Relaxed structures from a DFT study of interstitial F at the Ga core of the 30° Shockley partial in GaAs (F-43m)

They can include metastable forms and reference structures, such as a clean host or a free molecule. Learned potentials proposed many of the starting structures, and made any amorphous part.

The defect in the dipole's cell (As288FGa288, net moment 0.9 μB), relaxed in r2SCAN:
577
Lattice="21.4436 -19.6645 0.9696 20.3312 19.6645 -0.8532 0 0 16.0337" pbc="T T T"
As 12.492 9.406 -0.359
Ga 28.722 10.221 -0.286
As 17.195 6.136 -0.185
As 24.152 6.12 -0.153
Ga 19.516 6.944 -0.153
Ga 26.459 6.933 -0.205
As 19.486 9.398 -0.168
As 26.425 9.386 -0.211
Ga 14.824 10.226 -0.234
Ga 21.803 10.208 -0.162
As 14.844 12.686 -0.202
Ga 24.112 13.477 -0.154
As 21.915 2.851 -0.072
Ga 17.262 3.685 -0.118
Ga 24.223 3.667 -0.098
As 21.802 12.663 -0.128
Ga 17.175 13.496 -0.141
As 24.135 15.932 -0.08
Ga 22.029 0.398 0.046
As 17.244 15.952 -0.043
Ga 19.572 16.777 -0.024
As 12.97 -0.456 0.142
Ga 15.215 0.415 0.054
Ga 26.862 -2.869 0.227
Ga 12.987 -2.917 0.288
As 29.255 -6.982 0.403
As 31.507 -3.738 0.449
Ga 10.728 -6.305 0.47
Ga 31.585 -6.171 0.531
As 10.757 -3.896 0.476
Ga 33.713 -2.617 0.505
As 8.391 -7.009 0.594
Ga 6.098 -2.901 0.717
As 6.141 -0.427 0.858
Ga 3.903 0.442 0.964
As 41.222 -0.423 1.095
Ga 38.929 0.411 1.161
As 4.22 2.884 1.202
Ga 6.581 3.686 1.266
As 34.232 -0.331 1.36
As 6.635 6.142 1.37
Ga 34.49 3.743 1.506
As 34.528 6.188 1.541
Ga 8.981 6.928 1.559
Ga 11.332 10.244 1.628
As 11.428 2.81 1.683
As 32.19 2.994 1.677
As 13.689 6.131 1.722
Ga 29.91 6.991 1.673
As 29.891 9.432 1.694
As 9.584 -0.622 1.763
Ga 13.744 3.676 1.798
Ga 27.686 3.672 1.85
As 27.624 6.13 1.79
Ga 16.016 6.95 1.804
As 15.998 9.407 1.781
As 22.96 9.389 1.839
Ga 18.323 10.219 1.833
Ga 25.27 10.2 1.802
As 25.261 12.652 1.831
As 30.075 -0.43 1.949
As 18.434 2.859 1.91
As 25.387 2.851 1.91
Ga 20.748 3.671 1.92
As 20.68 6.124 1.859
Ga 22.993 6.935 1.851
As 18.333 12.676 1.867
Ga 20.653 13.489 1.887
As 23.222 -0.421 2.049
Ga 25.527 0.396 2.008
As 20.708 15.945 1.97
Ga 23.023 16.774 1.953
As 16.278 -0.414 2.115
Ga 11.766 0.397 2.075
Ga 18.577 0.409 2.07
As 18.729 -16.787 2.21
Ga 21.039 -15.957 2.174
As 21.041 -3.685 2.192
Ga 16.408 -2.867 2.218
Ga 23.355 -2.872 2.193
As 21.105 -13.502 2.253
Ga 16.498 -12.668 2.314
Ga 23.424 -12.685 2.262
As 16.501 -10.217 2.337
As 23.444 -10.229 2.291
Ga 18.81 -9.404 2.292
Ga 25.769 -9.418 2.335
As 18.787 -6.951 2.276
As 25.757 -6.962 2.31
Ga 21.1 -6.138 2.259
As 14.115 -3.703 2.308
As 28.02 -3.687 2.297
Ga 14.154 -6.158 2.353
Ga 28.084 -6.144 2.383
Ga 9.555 -3.01 2.406
Ga 30.341 -2.853 2.363
Ga 32.199 0.651 2.377
As 30.448 -10.264 2.486
Ga 11.875 -9.442 2.467
As 11.86 -6.999 2.495
As 32.805 -6.955 2.554
Ga 7.232 -6.202 2.613
Ga 35.13 -6.071 2.746
As 7.25 -3.757 2.667
As 35.124 -3.614 2.699
Ga 7.495 0.415 2.745
Ga 37.482 -2.906 2.929
As 2.834 -0.425 2.972
Ga 0.55 0.421 3.032
As 37.814 -0.448 3.158
Ga 35.551 0.39 3.297
As 7.797 2.827 3.259
As 35.626 2.876 3.474
Ga 10.171 3.587 3.61
As 10.165 6.071 3.596
Ga 33.379 6.989 3.563
Ga 31.087 3.842 3.692
As 31.052 6.259 3.683
Ga 12.495 6.929 3.703
As 12.497 9.4 3.656
Ga 28.736 10.221 3.718
As 28.847 2.85 3.841
As 14.928 2.855 3.846
As 17.189 6.129 3.824
Ga 26.467 6.944 3.799
As 19.488 9.397 3.839
As 26.431 9.396 3.795
Ga 14.822 10.235 3.769
Ga 21.806 10.21 3.846
As 14.837 12.7 3.787
As 21.92 2.853 3.934
Ga 17.254 3.674 3.894
Ga 24.225 3.667 3.908
As 24.16 6.122 3.852
Ga 19.512 6.941 3.856
As 21.814 12.668 3.878
Ga 17.169 13.496 3.874
Ga 24.128 13.486 3.853
As 24.181 15.946 3.925
Ga 22.065 0.401 4.044
Ga 28.93 0.363 3.968
As 17.226 15.952 3.959
Ga 19.554 16.775 3.985
As 19.768 -0.416 4.065
As 26.636 -0.426 4.056
Ga 15.057 0.411 4.088
As 22.185 -16.782 4.172
Ga 17.584 -15.953 4.233
Ga 24.513 -15.951 4.182
As 17.576 -3.689 4.219
As 24.517 -3.694 4.227
Ga 19.878 -2.868 4.187
As 12.733 -0.435 4.198
As 17.643 -13.496 4.303
As 24.584 -13.497 4.269
Ga 19.952 -12.679 4.266
Ga 26.916 -12.685 4.332
As 19.964 -10.223 4.295
Ga 22.28 -9.409 4.292
As 15.326 -6.962 4.342
As 22.261 -6.955 4.274
Ga 17.63 -6.141 4.281
Ga 24.582 -6.147 4.299
Ga 12.939 -2.884 4.3
Ga 26.833 -2.873 4.264
As 13.049 -10.239 4.44
As 26.949 -10.224 4.352
Ga 15.348 -9.411 4.353
As 29.295 -6.937 4.412
As 31.666 -3.59 4.412
Ga 29.284 -9.408 4.461
Ga 10.669 -6.142 4.486
Ga 31.627 -6.07 4.502
As 10.635 -3.662 4.499
As 8.382 -6.994 4.602
Ga 6.168 -2.902 4.719
Ga 34.08 -2.863 4.784
As 6.419 -0.439 4.815
Ga 4.093 0.418 4.934
Ga 32.26 0.647 4.867
As 41.166 -0.425 5.13
Ga 38.881 0.415 5.205
As 4.251 2.874 5.2
As 34.383 -0.442 5.284
Ga 6.598 3.679 5.259
As 6.648 6.14 5.365
Ga 34.512 3.762 5.49
As 32.233 2.973 5.646
As 34.535 6.201 5.551
Ga 8.988 6.933 5.559
Ga 11.329 10.26 5.627
As 11.387 2.786 5.715
As 13.679 6.113 5.737
Ga 29.904 7.002 5.713
As 29.889 9.44 5.715
Ga 13.725 3.65 5.817
Ga 27.678 3.674 5.828
As 27.619 6.132 5.798
Ga 16.009 6.942 5.811
As 15.994 9.402 5.783
As 22.959 9.387 5.846
Ga 18.322 10.211 5.84
Ga 25.269 10.195 5.811
As 25.255 12.646 5.846
As 30.248 -0.359 5.95
As 18.44 2.859 5.916
As 25.379 2.852 5.92
Ga 20.752 3.672 5.926
As 20.682 6.124 5.866
Ga 22.995 6.934 5.855
As 18.339 12.669 5.871
Ga 20.659 13.487 5.89
Ga 23.032 16.78 5.945
Ga 18.595 0.409 6.042
Ga 25.492 0.398 6.048
As 20.716 15.944 5.966
As 16.303 -0.42 6.061
As 23.197 -0.422 6.076
As 18.722 -16.784 6.223
Ga 21.035 -15.952 6.186
As 21.034 -3.685 6.209
Ga 16.409 -2.872 6.211
Ga 23.346 -2.873 6.211
As 21.104 -13.497 6.263
Ga 16.505 -12.662 6.322
Ga 23.423 -12.674 6.272
As 23.45 -10.219 6.299
Ga 18.811 -9.402 6.305
Ga 25.778 -9.405 6.345
As 18.785 -6.95 6.29
As 25.774 -6.947 6.317
Ga 14.159 -6.161 6.347
Ga 21.097 -6.138 6.273
As 14.117 -3.708 6.285
As 28.076 -3.66 6.292
Ga 30.41 -2.793 6.329
Ga 11.626 0.385 6.273
As 16.503 -10.213 6.351
Ga 11.874 -9.443 6.442
As 11.862 -7.002 6.436
Ga 28.105 -6.121 6.388
As 30.451 -10.258 6.491
As 32.79 -6.931 6.55
Ga 7.226 -6.215 6.632
Ga 9.522 -3.008 6.624
As 7.224 -3.774 6.713
Ga 35.132 -6.14 6.765
As 35.175 -3.679 6.854
Ga 37.525 -2.879 6.946
As 2.882 -0.418 6.911
Ga 7.351 0.436 6.946
Ga 0.595 0.423 6.989
As 37.71 -0.415 7.199
As 9.517 -0.615 7.255
Ga 35.409 0.444 7.332
As 7.759 2.855 7.287
As 35.604 2.904 7.484
Ga 10.149 3.606 7.631
As 10.155 6.084 7.606
Ga 33.369 7.001 7.57
Ga 31.09 3.725 7.681
As 31.07 6.18 7.682
Ga 12.489 6.937 7.709
As 12.494 9.409 7.658
Ga 28.722 10.222 7.73
As 28.818 2.879 7.842
As 17.195 6.136 7.83
Ga 26.459 6.933 7.81
As 19.487 9.398 7.849
As 26.425 9.385 7.805
Ga 14.828 10.221 7.779
As 14.852 12.681 7.805
Ga 29.011 0.431 7.917
As 14.95 2.852 7.853
As 21.915 2.852 7.945
Ga 17.262 3.684 7.898
Ga 24.222 3.668 7.919
As 24.152 6.121 7.863
Ga 19.516 6.944 7.863
Ga 21.804 10.207 7.855
As 21.803 12.663 7.889
Ga 17.183 13.491 7.877
Ga 24.112 13.477 7.863
As 24.136 15.932 7.937
As 26.705 -0.412 8.037
As 17.253 15.948 7.963
Ga 19.582 16.778 7.989
As 19.724 -0.414 8.082
Ga 15.216 0.414 8.071
Ga 22.028 0.399 8.062
As 22.198 -16.781 8.171
Ga 17.581 -15.955 8.245
Ga 24.525 -15.952 8.18
As 17.557 -3.683 8.23
As 24.542 -3.684 8.229
Ga 19.862 -2.866 8.197
As 12.97 -0.456 8.159
As 17.641 -13.498 8.313
As 24.59 -13.497 8.269
Ga 19.951 -12.679 8.276
Ga 26.924 -12.692 8.334
As 19.969 -10.223 8.303
Ga 22.285 -9.406 8.301
As 22.271 -6.952 8.281
Ga 17.617 -6.137 8.292
Ga 24.593 -6.138 8.305
Ga 12.986 -2.917 8.305
Ga 26.866 -2.861 8.259
As 13.026 -10.215 8.448
As 26.952 -10.229 8.359
Ga 15.336 -9.408 8.362
As 15.31 -6.956 8.353
As 29.296 -6.935 8.421
As 31.644 -3.584 8.424
Ga 29.286 -9.407 8.469
Ga 10.727 -6.305 8.487
Ga 31.627 -6.066 8.518
As 10.756 -3.896 8.492
As 8.39 -7.009 8.611
Ga 6.098 -2.901 8.734
Ga 34.007 -2.807 8.858
As 6.143 -0.427 8.875
Ga 3.906 0.444 8.983
As 41.237 -0.423 9.108
Ga 38.949 0.414 9.169
As 4.221 2.886 9.22
As 34.171 -0.363 9.292
Ga 6.583 3.689 9.283
As 6.638 6.146 9.386
Ga 34.492 3.757 9.519
As 34.526 6.197 9.554
Ga 8.983 6.933 9.575
Ga 11.329 10.258 9.636
As 11.428 2.809 9.7
As 32.197 2.992 9.698
As 13.69 6.131 9.738
Ga 29.908 6.993 9.692
As 29.89 9.433 9.712
As 9.584 -0.622 9.781
Ga 13.744 3.676 9.815
As 27.622 6.132 9.807
Ga 16.017 6.948 9.82
As 15.999 9.404 9.797
Ga 25.27 10.199 9.819
As 25.261 12.652 9.848
As 18.434 2.859 9.927
As 25.384 2.852 9.927
Ga 20.748 3.672 9.937
Ga 27.683 3.675 9.867
As 20.68 6.125 9.877
Ga 22.993 6.935 9.868
As 22.96 9.389 9.856
Ga 18.323 10.217 9.85
As 18.335 12.674 9.887
Ga 20.655 13.488 9.904
As 30.049 -0.412 9.981
Ga 25.52 0.398 10.026
As 20.708 15.945 9.989
Ga 23.023 16.774 9.971
As 16.279 -0.414 10.132
As 23.218 -0.42 10.064
Ga 11.767 0.397 10.092
Ga 18.577 0.41 10.087
As 18.737 -16.786 10.223
Ga 21.045 -15.954 10.189
As 21.04 -3.684 10.208
Ga 16.407 -2.867 10.236
Ga 23.354 -2.872 10.21
As 21.109 -13.499 10.269
Ga 16.499 -12.666 10.33
Ga 23.428 -12.681 10.278
As 23.45 -10.225 10.307
Ga 18.81 -9.403 10.309
As 18.787 -6.951 10.292
As 25.768 -6.956 10.326
Ga 21.1 -6.137 10.275
As 14.115 -3.703 10.325
As 28.054 -3.678 10.307
As 16.501 -10.216 10.353
Ga 25.775 -9.412 10.351
Ga 14.154 -6.157 10.37
Ga 28.096 -6.133 10.399
Ga 9.555 -3.01 10.424
Ga 30.382 -2.827 10.362
Ga 32.182 0.649 10.403
As 30.449 -10.256 10.503
Ga 11.873 -9.44 10.486
As 11.859 -6.997 10.513
As 32.793 -6.932 10.559
Ga 7.232 -6.202 10.63
As 7.249 -3.757 10.684
Ga 35.134 -6.137 10.766
As 35.184 -3.681 10.847
Ga 7.495 0.415 10.762
Ga 37.536 -2.889 10.941
As 2.834 -0.425 10.99
As 37.808 -0.434 11.149
Ga 0.55 0.421 11.051
Ga 35.536 0.391 11.239
As 7.797 2.827 11.275
As 35.63 2.875 11.468
Ga 10.17 3.587 11.625
As 10.164 6.071 11.611
Ga 33.377 6.989 11.58
Ga 31.084 3.838 11.71
As 31.05 6.256 11.699
Ga 12.493 6.931 11.716
As 12.493 9.402 11.666
Ga 28.735 10.223 11.736
As 17.189 6.129 11.842
Ga 26.466 6.945 11.817
As 26.431 9.397 11.813
Ga 14.824 10.223 11.788
As 14.839 12.683 11.816
As 14.928 2.855 11.863
As 28.84 2.854 11.859
Ga 17.254 3.674 11.912
Ga 24.224 3.668 11.926
As 24.16 6.123 11.87
Ga 19.511 6.941 11.873
As 19.487 9.397 11.857
Ga 21.805 10.211 11.864
As 21.814 12.668 11.897
Ga 17.169 13.494 11.893
Ga 24.128 13.486 11.87
As 24.18 15.946 11.943
Ga 28.908 0.371 12.005
As 21.919 2.853 11.951
As 17.226 15.952 11.986
Ga 19.554 16.774 12.005
As 19.768 -0.416 12.082
As 26.622 -0.43 12.071
Ga 15.058 0.411 12.105
Ga 22.064 0.402 12.061
As 22.185 -16.782 12.189
Ga 17.587 -15.953 12.244
Ga 24.513 -15.951 12.2
As 17.576 -3.689 12.236
As 24.525 -3.693 12.236
Ga 19.878 -2.868 12.203
As 12.733 -0.435 12.215
As 17.644 -13.496 12.317
As 24.584 -13.497 12.286
Ga 19.952 -12.678 12.281
Ga 26.916 -12.684 12.35
As 19.965 -10.222 12.31
Ga 22.281 -9.409 12.307
As 22.263 -6.955 12.289
Ga 17.629 -6.141 12.298
Ga 24.584 -6.146 12.314
Ga 12.939 -2.883 12.317
Ga 26.847 -2.876 12.279
As 26.95 -10.223 12.369
Ga 15.347 -9.411 12.37
As 15.326 -6.963 12.359
As 29.298 -6.933 12.43
As 31.666 -3.58 12.436
As 13.048 -10.239 12.456
Ga 29.285 -9.405 12.48
Ga 10.669 -6.142 12.505
Ga 31.629 -6.059 12.526
As 10.636 -3.662 12.517
As 8.382 -6.993 12.62
Ga 6.168 -2.902 12.737
As 6.416 -0.439 12.833
Ga 34.043 -2.814 12.872
Ga 32.261 0.622 12.91
Ga 4.09 0.416 12.953
As 41.152 -0.424 13.142
As 34.426 -0.402 13.246
Ga 38.862 0.414 13.22
As 4.248 2.872 13.218
Ga 6.596 3.676 13.276
As 6.645 6.136 13.382
Ga 34.513 3.75 13.495
As 34.535 6.192 13.563
Ga 8.986 6.928 13.575
Ga 11.326 10.253 13.641
As 11.386 2.786 13.731
As 32.232 2.961 13.655
Ga 29.903 7.003 13.728
As 29.888 9.441 13.731
Ga 13.724 3.652 13.833
Ga 27.676 3.678 13.847
As 13.677 6.114 13.751
As 27.618 6.135 13.816
Ga 16.008 6.942 13.83
As 15.993 9.401 13.806
Ga 25.268 10.195 13.829
As 18.439 2.859 13.933
As 25.378 2.851 13.937
Ga 20.752 3.671 13.944
As 20.681 6.124 13.883
Ga 22.995 6.934 13.873
As 22.959 9.387 13.864
Ga 18.32 10.212 13.857
As 25.255 12.646 13.863
As 18.337 12.669 13.89
Ga 20.657 13.488 13.908
As 30.233 -0.369 13.953
As 20.713 15.945 13.986
Ga 23.028 16.78 13.964
As 16.303 -0.42 14.078
As 23.196 -0.424 14.094
Ga 18.595 0.409 14.059
Ga 25.491 0.396 14.067
As 18.716 -16.785 14.237
Ga 21.03 -15.955 14.203
As 21.037 -3.686 14.223
Ga 16.41 -2.872 14.228
Ga 23.35 -2.875 14.223
As 21.101 -13.499 14.279
Ga 16.503 -12.666 14.336
Ga 23.42 -12.677 14.288
As 23.447 -10.222 14.315
Ga 18.811 -9.403 14.32
As 18.785 -6.951 14.306
As 25.769 -6.952 14.332
Ga 21.098 -6.139 14.288
As 14.118 -3.708 14.302
As 28.083 -3.659 14.299
Ga 11.626 0.386 14.289
As 16.503 -10.215 14.366
Ga 25.773 -9.41 14.36
Ga 14.159 -6.161 14.364
Ga 28.096 -6.117 14.401
Ga 30.445 -2.799 14.392
As 30.447 -10.265 14.509
Ga 11.875 -9.445 14.46
As 11.863 -7.003 14.454
As 32.78 -6.943 14.573
Ga 7.226 -6.215 14.649
Ga 9.522 -3.008 14.641
As 7.224 -3.774 14.73
Ga 35.122 -6.151 14.79
As 35.179 -3.704 14.866
As 2.871 -0.417 14.928
Ga 37.513 -2.879 14.975
Ga 0.58 0.42 15.006
Ga 7.351 0.435 14.963
F 32.818 -1.595 15.171
As 37.695 -0.412 15.218
As 9.517 -0.615 15.271
As 7.758 2.854 15.304
Ga 35.386 0.448 15.362
As 35.603 2.909 15.498
Ga 10.148 3.605 15.648
As 10.154 6.082 15.623
Ga 33.373 6.991 15.587
Ga 31.089 3.724 15.69
As 31.071 6.178 15.695
Ga 12.488 6.936 15.726
Ga 29.019 0.427 15.928
As 14.949 2.853 15.869
As 28.819 2.876 15.858
As 19.725 -0.415 16.1
As 26.711 -0.415 16.052
As 22.19 -16.785 16.188
Ga 24.517 -15.959 16.197
As 17.559 -3.684 16.246
As 24.538 -3.686 16.244
Ga 19.865 -2.867 16.213
Ga 17.578 -15.954 16.263
As 17.64 -13.497 16.329
As 24.581 -13.507 16.285
Ga 19.95 -12.679 16.293
As 19.968 -10.224 16.32
Ga 22.283 -9.408 16.318
As 22.268 -6.953 16.297
Ga 17.618 -6.138 16.308
Ga 24.589 -6.14 16.32
Ga 26.913 -12.707 16.351
As 26.934 -10.249 16.376
Ga 15.336 -9.411 16.379
As 15.311 -6.958 16.37
As 13.028 -10.222 16.465
Ga 29.263 -9.441 16.486
